Simulation summary

MS2 gives Al1 C1 N1 Si1 [P3m1] a calculated smallest direct gap of 4.611 eV.
mBJ predicts that K2H6SiO6 [R-3] has a calculated smallest direct gap of 7.964 eV.